DFT results

HSE06-D3//r2SCAN+rVV10 gives Ti(NMe2)4 adsorbed on hydroxylated bixbyite In2O3(111), with 3.4 bridging OH per nm² (coverage 0.56 per nm², intact) (remark: not checked against measurements; a bond of the surface opens) an E_ads (negative for stable adsorption) of -1.77 eV.
r2SCAN+rVV10//rev-vdW-DF2 predicts that Al(CH3)2Cl adsorbed on the PF3-precovered (3.3 nm⁻²), Al/Co-terminated CoAl(110) surface (supercell area of 0.91 nm²) (remark: the same calculation in rev-vdW-DF2 missed its lab check on clean surfaces; an adsorbate has partly split; the slab's lower magnetic state isn't used) has an adsorption energy (negative values indicate binding) of -1.66 eV.
rev-vdW-DF2 gives Al(C2H5)3 adsorbed on the CO-precovered Al-terminated RuAl(100) surface (7.4 CO/nm²) (supercell area of 1.07 nm²) (remark: this method missed its lab check on clean surfaces; the layer rearranges into a lower form than its reference) an adsorption energy (negative values indicate binding) of -1.19 eV.
rev-vdW-DF2 predicts that WOCl3 adsorbed on Si-terminated tetragonal WSi2(112) precovered with 12.1 O per nm² (1.24 nm² cell) (remark: this method missed its lab check on clean surfaces; the surface itself rearranges; the layer rearranges into a higher form than its reference, and a lower one may exist; an adsorbed state may be short-lived; may include a further rebuilding of the surface) has an adsorption energy (negative values indicate binding) of -0.59 eV and a coverage-induced change in adsorption energy from the clean surface (positive if weaker) of 2.49 eV.
r2SCAN+rVV10//rev-vdW-DF2 gives Al(N(CH3)2)2(acac) adsorbed on Al/Cu-terminated η2-CuAl(001) (axes b < c < a) (acac: acetylacetonate) (remark: the same calculation in rev-vdW-DF2 missed its lab check) an adsorption energy (negative values indicate binding) of -3.38 eV and a formation energy referenced to solid Al and gas-phase CH4, H2O, NH3 and H2 of 4.51 eV.
RPBE//rev-vdW-DF2 predicts that Ru(acac)3 adsorbed on Ru(10-15) precovered with 5.9 CO per nm² (1.69 nm² cell, acac: acetylacetonate) (remark: the same calculation in rev-vdW-DF2 missed its lab check on clean surfaces) has an adsorption energy (negative values indicate binding) of 2.42 eV and a coverage-induced change in adsorption energy from the clean surface (positive if weaker) of 3.87 eV.
r2SCAN+rVV10//rev-vdW-DF2 gives IrF6 adsorbed on Ir(111) with an B precoverage of 21.3 nm⁻² (supercell area of 1.03 nm²) (remark: the same calculation in rev-vdW-DF2 missed its lab check on clean surfaces; the surface itself rearranges; an adsorbed state may be short-lived; the search may have missed a lower arrangement of the layer) an adsorption energy (negative values indicate binding) of -5.25 eV and a coverage-induced change in adsorption energy from the clean surface (positive if weaker) of -2.34 eV.
RPBE-D3//r2SCAN+rVV10 gives enolic hexafluoroacetylacetone on pristine GaN(10-10) (adsorbed as the whole molecule, 1.01 per square nanometre) (remark: not checked against measurements; at best metastable, as a reacted form is lower in r2SCAN+rVV10) an E_ads (negative for stable adsorption) of -1.99 eV.
HSE06-D3//r2SCAN+rVV10 gives O3 on C(111):H (diamond, one H per topmost C) (adsorbed as the whole molecule, 1.14 per square nanometre) (remark: not checked against measurements; the program warned about an electronic state; the gap nearly closes, so it's sensitive to the cell and method) an E_ads (negative for stable adsorption) of -0.22 eV.
HSE06-D3//r2SCAN+rVV10 gives RuCp2 adsorbed on GaAs(100)-(2×2), ending in As-S pairs (coverage 0.78 per nm², intact) (remark: not checked against measurements) an E_ads (negative for stable adsorption) of -0.83 eV.
rev-vdW-DF2//r2SCAN+rVV10 predicts that Ta(NMe2)5 adsorbed on Ge(100)-(2×1), with one OH and one H on each dimer, and every OH on the same side of the row (adsorbed as the whole molecule, 0.78 per square nanometre) (remark: not checked against measurements; at best metastable, as a reacted form is lower in r2SCAN+rVV10) has an E_ads (negative for stable adsorption) of -0.78 eV.
RPBE-D3//r2SCAN+rVV10 predicts that MoO2Cl2 adsorbed on bare zinc-blende ZnS(110) (coverage 0.82 per nm², intact) (remark: the same calculation in r2SCAN+rVV10 missed its lab check) has an E_ads (negative for stable adsorption) of -1.04 eV.
r2SCAN+rVV10//rev-vdW-DF2 gives AlCl3(ads) on Al3Ta(110) with Al termination and a precoverage of 17.2 Al/nm² (supercell area of 1.4 nm²) (remark: the same calculation in rev-vdW-DF2 missed its lab check on clean surfaces) an adsorption energy (negative values indicate binding) of -1.21 eV and a coverage-induced change in adsorption energy from the clean surface (positive if weaker) of 1.22 eV.
RPBE-D3//r2SCAN+rVV10 predicts that ZrCl4 adsorbed on β-Si3N4(0001) with 6.0 Si-H and 6.0 NH per nm² (coverage 0.67 per nm², intact) (remark: not checked against measurements) has an E_ads (negative for stable adsorption) of -0.69 eV.
rev-vdW-DF2 gives AlH3(N(CH3)3) adsorbed on Al/Ni-terminated NiAl(110) precovered with 1.2 iPr-dad per nm² (1.64 nm² cell, iPr-dad: 1,4-diisopropyl-1,4-diazabutadiene) (remark: this method missed its lab check on clean surfaces) an adsorption energy (negative values indicate binding) of -1.78 eV.
r2SCAN+rVV10 predicts that acetic acid adsorbed on fluorinated bixbyite Y2O3(111), with 9.3 F per nm² (adsorbed as the whole molecule, 0.52 per square nanometre) (remark: not checked against measurements; one of several forms of this termination; at best metastable, as a reacted form is lower in r2SCAN+rVV10) has an E_ads (negative for stable adsorption) of -1.21 eV.
rev-vdW-DF2//r2SCAN+rVV10 predicts that N2H4 adsorbed on fluorinated anatase TiO2(101), with 5.2 terminal F and 5.2 bridging F per nm² (coverage 0.86 per nm², intact) (remark: not checked against measurements) has an E_ads (negative for stable adsorption) of -0.90 eV.
rev-vdW-DF2 gives HI adsorbed on Mo(110) precovered with 2.3 acac per nm² (1.75 nm² cell, acac: acetylacetonate) (remark: this method missed its lab check on clean surfaces; the layer has a lower arrangement that the search missed) an adsorption energy (negative values indicate binding) of -0.48 eV.
RPBE//rev-vdW-DF2 gives Si3H8 adsorbed on Ni-terminated δ-Ni2Si(100) (axes b < a < c) precovered with 5.7 Cl per nm² (1.05 nm² cell) (remark: the same calculation in rev-vdW-DF2 missed its lab check on clean surfaces; an adsorbed state may be short-lived; it may split as it lands) an adsorption energy (negative values indicate binding) of -0.41 eV.
r2SCAN+rVV10//rev-vdW-DF2 predicts that HCN on Al/Sc-terminated Al3Sc(111) in the presence of preadsorbed nitrogen (12.1 × 10¹⁴ atoms/cm²) (supercell area of 1.16 nm²) (remark: the same calculation in rev-vdW-DF2 missed its lab check on clean surfaces; the surface itself rearranges; the layer has a lower arrangement that the search missed; may include a further rebuilding of the surface) has an adsorption energy (negative values indicate binding) of -3.41 eV and a coverage-induced change in adsorption energy from the clean surface (positive if weaker) of -1.47 eV.
r2SCAN+rVV10 predicts that Ti(OiPr)4 adsorbed on bare Ti(0001) (adsorbed as the whole molecule, 0.64 per square nanometre) (remark: this method missed its lab check; partly dissociated, with a bond stretched by over 18%; the slab's magnetism is unchecked; the slab's magnetism is probably much exaggerated; at best metastable, as a reacted form is lower in r2SCAN+rVV10) has an E_ads (negative for stable adsorption) of -4.83 eV.
HSE06-D3//r2SCAN+rVV10 gives the HNMe2 + clean GaSb(110) adsorption system (adsorbed as the whole molecule, 0.63 per square nanometre) (remark: the same calculation in r2SCAN+rVV10 missed its lab check) an E_ads (negative for stable adsorption) of -1.46 eV.
RPBE//rev-vdW-DF2 predicts that adsorbed MoBr3 on silicon-terminated MoSi2(10-11) (hexagonal polymorph) (remark: the same calculation in rev-vdW-DF2 missed its lab check; the surface itself rearranges; some starts fell apart, so it may be short-lived) has an adsorption energy (negative values indicate binding) of -2.32 eV and a formation energy relative to Mo(s), HBr(g) and H2(g) of -1.97 eV.
rev-vdW-DF2//r2SCAN+rVV10 gives C2H4 on the bare In0.5Ga0.5As(110) surface (adsorbed as the whole molecule, 0.69 per square nanometre) (remark: the same calculation in r2SCAN+rVV10 missed its lab check; the alloy is an ordered stand-in) an E_ads (negative for stable adsorption) of -0.43 eV.